Computed values

reaction Ru(Me-amd)2(CO)2(g) + 8 O3(g) → Ru(s) + 4 CO2(g) + 4 HCN(g) + 2 CO(g) + 7 H2(g) + 8 O2(g), Me-amd: N,N'-dimethylacetamidinate / optB88-vdW//rev-vdW-DF2 (remark: this method missed its lab check, putting depositions too far uphill) / electronic reaction energy -17.53 eV / reaction free energy with each gas at 1 bar (200 °C) -29.66 eV / reaction free energy with each gas at 1 bar (300 °C) -31.84 eV / reaction free energy with each gas at 1 bar (400 °C) -34.00 eV
gaseous SnHMe3 / PBE0-D3(BJ) / Sn-H distance (centre to ligand) 1.722 Å / Sn-C distance (centre to ligand) 2.146 Å / intrinsic atomic orbital charge on the central Sn 1.03 e / Bader charge on the central Sn 1.55 e
TiN in Fm-3m, interstitial oxygen diffusion, p(H2O) = p(H2) = 1 bar, assuming a dilute solution and no compound formation / r2SCAN + harmonic transition-state theory (remark: not checked against measurements) / log10 of the permeability in atoms/(m s) (100 °C) -55.0 / log10 of the permeability in atoms/(m s) (400 °C) -21.3 / log10 of the permeability in atoms/(m s) (800 °C) -5.5
gaseous Mo(MeCp)(CO)(NO), name: carbonyl(methylcyclopentadienyl)(nitrosyl)molybdenum / ωB97M-V//ωB97X-D3(BJ) (remark: not checked against measurements; the double hybrid and the other functionals disagree) / vertical ionization energy 7.08 eV / adiabatic ionization energy 6.92 eV
Ruddlesden-Popper-type Sr3Ti2O7, (001) film at -3% biaxial strain, space group Ccce / HSE06 on r2SCAN+rVV10 geometries (remark: not checked against measurements) / theoretical band gap 3.85 eV
C-type Dy2O3, C(O) center / DD-RSH-CAM (remark: a charge may not be stable) / zero phonon line (hole capture at charge +3) 3.55 eV / relaxation energy (hole capture at charge +3) 1.53 eV / mean phonon energy (hole capture at charge +3) 102 meV / lower bound on the Huang Rhys factor (hole capture at charge +3) 14.9 / classical barrier to nonradiative capture (hole capture at charge +3) 0.67 eV / emission peak if radiative (hole capture at charge +3) 2.02 eV
hydroxylated α-Al2O3(0001) with 15.3 bridging OH/nm², reaction O-H* + SiH4 → O-SiH3* + H2 (first ligand exchange), 1.37 nm² slab cell / transition-state theory on rev-vdW-DF2//r2SCAN+rVV10 (remark: r2SCAN+rVV10 missed its lab check on barriers) / log10 of the rate constant of crossing the barrier in s⁻¹ (from the adsorbed state, 300 °C) -0.7 / log10 of the rate constant of crossing the barrier in s⁻¹ (from the adsorbed state, 400 °C) 1.1
amorphous InGaO_x (In/Ga = 3/1), O atom (bonded to 4 In at 2.12 to 2.34 Å), defect-free quenched configuration #1 / HSE06 on r2SCAN geometries (remark: such values missed their lab check; a learned potential made the glass) / quadrupole coupling C_Q of ¹⁷O 2.13 MHz
fluorinated β-Ga2O3(010), with 2.9 terminal F and 8.7 bridging F per nm², surface O atom (bonded to 3 Ga; 1.6 Å below the surface's top heavy atom; one of 4 alike) / r2SCAN ΔSCF on r2SCAN+rVV10 geometries (remark: its lab check passed, but had no case like this; the surface is metastable, as it has a lower form) / core-level O 1s binding energy (from the vacuum level, calibrated to one measured line) 537.50 eV / core-level O 1s binding-energy shift (relative to the substrate's own line) -0.37 eV / initial-state part of the O 1s shift (relative to the substrate's own line) -0.51 eV / final-state (screening) part of the O 1s shift (relative to the substrate's own line) 0.14 eV
clean Si(001)-2×1, band of the umbrella of SiH3 bonded to Ge (one mode per cell) at the reacting site after the step SiH4(g) → SiH3* + H* (at neighbouring atoms of two dimers in one row (bare Si and bare Ge)), 2.4 nm² cell / r2SCAN+rVV10 (remark: not checked against measurements; this method's intensities are noisy on Si and Ge, and weak ones by twofold or more; the product may have lower forms) / infrared intensity (per cell, field normal to the surface) 140 km/mol
AlN(10-10), with one NH2 on each top Al and one H on each top N, band of the bend of NH bonded to three Al (the highest in wavenumber of 3 such; one mode per cell) at the reacting site after the step N-H* + HfCl4 → N-HfCl3* + HCl, 0.9 nm² cell / rev-vdW-DF2 (remark: the product may have lower forms) / harmonic wavenumber 1073 cm-1
GeSi3 in P-4m2, Ir(Ge) center, ordered phase of the alloy / DD-RSH-CAM / distance from the Ir atom to its nearest neighbour, Si (charge +1) 2.30 Å / displacement of the Ir atom from the lattice site (charge +1) 0.05 Å / distance from the Ir atom to its nearest neighbour, Si (charge -1) 2.28 Å / displacement of the Ir atom from the lattice site (charge -1) 0.07 Å